According to HSE06, tetragonal cadmium diarsenide (I4_122) ((110)-plane biaxial strain: +2%, cell clamped out of plane) has an optical absorption threshold at 10 per micron of 2.085 eV, a reflectivity at 589 nm of 37.17 %, an index of refraction at 589 nm of 4.062, an extinction coefficient κ (λ = 589 nm) of 0.488, an index of refraction at 193 nm of 1.438 and an extinction coefficient κ (λ = 193 nm) of 2.197.
According to PET-OMat-S (machine-learned potential), InGa6P7 (I-4m2) (-1% biaxial strain in the (110) plane) has a volume per atom of 21.4 Å³ per atom.
According to PBEsol, monoclinic CuZnF5 (C2/m) has a volume per atom of 11.9 Å³ per atom.
According to r²SCAN, TaNb2Cr4Mo (Pmmm) has a density of electronic states g(E) within roughly 0.2 eV on either side of the Fermi level of 0.632 states/eV per atom, a Hill-averaged shear modulus G_H of 79.31 GPa, a Young's modulus E in the Hill approximation of 212.8 GPa, a ν_H of 0.342, a polycrystalline longitudinal sound velocity of 5.843 km/s and a transverse acoustic velocity v_T in polycrystalline form of 2.866 km/s.
At the PET-OMat-S (machine-learned potential) level, orthorhombic NbV2C (Cmcm) shows a lowest Γ-point phonon frequency excluding acoustic modes (imaginary reported as negative) of 164.2 1/cm.
According to PBEsol, LiMn3C (Pm-3m) has a total magnetic moment per atom of 1.20 μB/atom.
At the MACE-MPA-0 (machine-learned potential) level, orthorhombic WOs3 (Pmmn) shows a bulk modulus B of 386 GPa.
At the r2SCAN+D3(BJ) level, trigonal GeGaPSe (P3m1) shows a bulk modulus B of 37 GPa.
According to r²SCAN, monoclinic Al3GaSe6 (Cm) ((001) plane strained biaxially by +3%) has a directionally averaged hole effective mass (harmonic mean) of 0.621 m₀, a strain energy per atom of 9.692 meV/atom and a mean in-plane normal stress in the tension-positive convention of 1.829 GPa.
According to PET-OMat-S (machine-learned potential), rhombohedral Rb3Ag3As2 (R-3m) has a bulk modulus B of 19 GPa.
At the PBEsol level, rhombohedral InGa4Al2Sb7 (R3m) ((0001) plane strained biaxially by -1.5%) shows a strain energy per atom of 4.872 meV/atom and a mean in-plane normal stress in the tension-positive convention of -1.740 GPa.
According to SevenNet-l3i5 (machine-learned potential), rhombohedral PbBeS2 (R-3m) (pressurized to 1.5 GPa) has a volume per atom of 18.2 Å³ per atom.